First-principles data

tetragonal Ba2YHO3 (P4/nmm); r2SCAN meta-GGA; energy above hull 0.0 meV/atom; cohesive energy 5.45 eV/atom; density 5.17 g/cm³
monoclinic CsKF3 (P2_1/m); r2SCAN meta-GGA; electron effective mass 47.00 m_e
tetragonal Sc2MgNi3 (P4/mmm); r2SCAN meta-GGA; interband ε2 (3 eV) 15; interband ε2 (5 eV) 9.1
rhombohedral Mg2Ir3Si (R-3m); r2SCAN meta-GGA; unscreened plasma energy of free electrons 3.67 eV; least unscreened plasma energy over polarisations 2.93 eV; lowest plasmon 21.33 eV; plasmonic quality −ε1/ε2 at 633 nm 0.02; sunlight absorbed by an opaque piece 40 %; daylight through a 10 nm film 20 %
TmCrTeO6 (P-31c); r²SCAN+U; electron density of states mass 0.81 m_e; effective density of conduction states at 300 K 1.8e+19 per cm³; distance to the next conduction band of its spin 0.06 eV; hole mass 4.3 m_e; hole density of states mass 5.3 m_e; effective density of valence states at 300 K 3.1e+20 per cm³
La2Ag2Ga (C2/m); r2SCAN meta-GGA; reflectance (450 nm) 50 %; reflectance (550 nm) 56 %; reflectance (633 nm) 60 %; reflectance (650 nm) 60 %
tetragonal EuMg2H6 (P4/mmm); r2SCAN meta-GGA; bulk over shear modulus 1.70; longitudinal sound speed 5.11 km/s; transverse sound speed 2.93 km/s; mean sound speed 3.26 km/s; Debye temperature 420 K; minimum lattice thermal conductivity 1.1 W/(m K)
orthorhombic iron(III) oxychloride (FeOCl) (Pmmn); r²SCAN+U+rVV10; field gradient Vzz (Cl) -8.50 ×10²¹ V/m²; field gradient's asymmetry (Cl) 0.24; quadrupole coupling size (Cl) 16.8 MHz; highest NQR line (Cl) 8.48 MHz
orthorhombic ordered Mg0.5Zn0.5 (Pnma); r2SCAN meta-GGA; mean Bader basin volume (Mg) 7.0 Å³; mean Bader basin volume (Zn) 28.4 Å³
tetragonal BaCuAlGe2 (I-4m2); r2SCAN meta-GGA; nearest neighbours (Al–Ge) 2.58 Å; nearest neighbours (Cu–Ge) 2.58 Å; nearest neighbours (Ba–Ge) 3.41 Å
Cu8Zn2Ga (C2/m); r2SCAN meta-GGA; states at the Fermi level per eV per atom of its element (Cu 3d) 0.088; states at the Fermi level per eV per atom of its element (Zn 3d) 0.008; states at the Fermi level per eV per atom of its element (Ga 4s) 0.094; states at the Fermi level per eV per atom of its element (Ga 4p) 0.48
monoclinic Ag5Au2Zn5 (C2/m); r2SCAN meta-GGA; mean Bader basin volume (Ag) 17.1 Å³; mean Bader basin volume (Au) 20.4 Å³; mean Bader basin volume (Zn) 13.0 Å³
hexagonal TaCrGaC (P6_3mc); r2SCAN meta-GGA; absorption of a small sphere in water (400 to 700 nm) 12 μm²/μm³; absorption of a small sphere in water (700 to 1350 nm) 4.6 μm²/μm³
La2YScS6 (P21/c); HSE06 hybrid DFT; computed band gap 3.08 eV
Ca8RhSn2 (C2/m); r2SCAN meta-GGA; electrons per atom (filled shells, Rh 4d) 9.0; band centre from the Fermi level (filled shells, Rh 4d) -1.74 eV; electrons per atom (filled shells, Sn 5s) 1.7; band centre from the Fermi level (filled shells, Sn 5s) -7.21 eV; electrons per atom (filled shells, Sn 5p) 4.5; band centre from the Fermi level (filled shells, Sn 5p) -1.77 eV
triclinic C3H16Cd2N2O14S3 (P-1); r²SCAN+rVV10; nearest neighbours (H–O) 0.97 Å; nearest neighbours (N–H) 1.02 Å; nearest neighbours (H–C) 1.09 Å; nearest neighbours (S–O) 1.47 Å; nearest neighbours (Cd–O) 2.22 Å
orthorhombic barium metavanadate (BaV2O6) (C222); r2SCAN meta-GGA; electron effective mass 3.90 m_e
tetragonal V2SbO6 (P4_2nm); r²SCAN+U shifted to the HSE06 gap; refractive index at long wavelengths 2.40; electronic permittivity 5.77; refractive index at 589 nm 2.39; birefringence at long wavelengths 0.032; birefringence at 589 nm 0.402; onset of direct absorption at 1 per μm 1.82 eV
SnRuS (P21/c); r2SCAN meta-GGA; mean Bader charge (Sn) 0.61 e; mean Bader charge (Ru) 0.01 e; mean Bader charge (S) -0.62 e
Cs3SbSe3 (P213), 121Sb Mössbauer spectrum; r²SCAN+rVV10; isomer shift against InSb (Sb) -2.47 mm/s; quadrupole coupling (Sb) 10.36 mm/s; field gradient Vzz (Sb) -23.6 ×10²¹ V/m²; field gradient's asymmetry (Sb) 0.00
cubic Zr3NiAl2N (Fd-3m); r2SCAN meta-GGA (remark: metallic, and in good metals electrons carry most of the heat); bulk over shear modulus 1.42; longitudinal sound speed 7.17 km/s; transverse sound speed 4.32 km/s; mean sound speed 4.78 km/s; Debye temperature 571 K; minimum lattice thermal conductivity 1.4 W/(m K)
NaTi2Cl6 (C2/m); r²SCAN+U; computed band gap 0.59 eV
Na4NdSm3Se8 (R-3m); r²SCAN+rVV10 shifted to the HSE06 gap (remark: 4f levels left out); computed onset above band gap 0.78 eV; onset of direct absorption at 10 per μm 3.37 eV; direct absorption at 589 nm 0.00 per μm; efficiency of an ideal solar cell 0.5 μm thick by direct absorption 1.8 %
monoclinic Sc6BiP2Te3 (C2/m); r2SCAN meta-GGA; interband ε2 (3 eV) 9.3; interband ε2 (5 eV) 9.0